Formula, Space group, Theory, Calculated energy gap [eV]
monoclinic ordered GaSn0.5Ge0.5Se, Cm, MS-PBEl, 0.00
cubic LiAgO, F-43m, HISS, 0.89